DFT results

Calculations on rhombohedral BiFeO3 [R3c] with DFT-PBE yield a hole mass (harmonic mean over directions) of 3.277 m_e and a largest spin moment on one atom of 3.703 μB. Measurements on it find an ordered moment of 3.75 μB (R3c, for Fe).

Calculations on a freestanding sheet of HfSnSe2Te2 with rev-vdW-DF2 yield a theoretical band gap of 0.00 eV.

Calculations on MoZrSe4 [P-6m2] (-2% biaxial strain in the (0001) plane) with GFN1-xTB (tight binding) (remark: doubtful: it relaxed to a cell whose proportions differ from the given one's by over 8%; without LO-TO splitting) yield a highest zone-center phonon frequency of 280 cm-1.

With DFT-PBEsol, we obtain for Li2MnN2 [P-3m1] (+1.5% uniaxial strain along [1-100]) a volume of 8.2 Å³/atom.

Calculations on BaSrRu2O6 [Imm2] with PW91 (remark: doubtful: it includes the strain energy of another functional's geometry) yield a formation energy of -2.00 eV/atom.

Calculations on palladium [Fm-3m] with TPSS yield a density of states within about 0.2 eV of the Fermi level of 2.195 states/eV per atom and a mean Fermi velocity of 2.800 10⁵ m/s.

Calculations on Nb5As6 [P63/mcm] with PET-OMat-S (machine-learned potential) (remark: without LO-TO splitting) yield a highest zone-center phonon frequency of 258 cm-1.

With mBJ, we obtain for KNaMgF4 [I4mm] (-3.6% biaxial strain in the (001) plane) (remark: doubtful) a hole mass (harmonic mean over directions) of 6.512 m_e.

Calculations on MnAu2 [I4/mmm] with SevenNet-0 (machine-learned potential) yield a volume of 17.1 Å³/atom.

With HSE03, we obtain for a sheet of HfSSe an ionization energy of 6.12 eV.

With MS2, we obtain for Ge3SiO8 [C2/m] (remark: doubtful: it includes the strain energy of another functional's geometry) an energy relative to the P2/m order of -3.642 meV/atom.

Calculations on ordered Ge2.5Si0.5N4 [Pm] with HSE06@PBE yield a theoretical smallest direct gap of 4.006 eV.

Calculations on VSnS4 [C2/m] with DFT-r2SCAN yield a density of states within about 0.2 eV of the Fermi level of 0.473 states/eV per atom, a spin polarisation near the Fermi level of 75.41 % and a largest spin moment on one atom of 1.137 μB.

With MACE-MPA-0 (machine-learned potential), we obtain for Mg3Zn5S4Se4 [Pm] a volume of 23.2 Å³/atom.

With DFT-PBEsol, we obtain for Sr2LaRuO6 [R-3] (remark: not the ground state; doubtful: the gap is so narrow that the bands may be inverted) a hole mass (harmonic mean over directions) of 3.552 m_e.

Calculations on Bi2ScAlO6 [P4/mmm] (at 8 GPa) with DFT-PBE yield a theoretical band gap of 1.00 eV.

With CHGNet 0.3.0 (machine-learned potential), we obtain for Cs2NaScF6 [Fm-3m] a longitudinal speed of sound in a polycrystal of 3.310 km/s, a transverse speed of sound in a polycrystal of 1.730 km/s and an elastic Debye temperature of 219.1 K.

Calculations on Cd4S2SeTe [R3m] with PET-OMAD-S (machine-learned potential) yield a shear modulus (Hill average) of 15.44 GPa, a Young's modulus (Hill average) of 42.07 GPa, an elastic constant C11 of 74.97 GPa, an elastic constant C12 of 39.93 GPa, an elastic constant C13 of 36.37 GPa and an elastic constant C33 of 83.04 GPa.

Calculations on LaSi2TaO8 [I-4m2] with MACE-MPA-0 (machine-learned potential) yield a bulk modulus of 179 GPa.

With DFT-PBE, we obtain for SnGe2Te3 [Cm] (-3% biaxial strain in the (100) plane, other dimensions held) a mean in-plane stress, positive in tension of -3.530 GPa.

Calculations on CdMg2ZnO4 [Pm] with HSE06@PBE yield a theoretical band gap of 2.97 eV.

With DFT-r2SCAN, we obtain for Ti4Ga2CN [P-3m1] a density of states within about 0.2 eV of the Fermi level of 0.399 states/eV per atom.

Calculations on Sr2ZrPbO6 [Amm2] with DFT-PBEsol yield a formation energy of -2.49 eV/atom.

Calculations on a freestanding sheet of ordered Hf0.75Ti0.25Se2 (-0.5% uniaxial strain in its plane, at right angles to a shortest lattice vector) with DFT-PBE yield an electron affinity of 5.23 eV.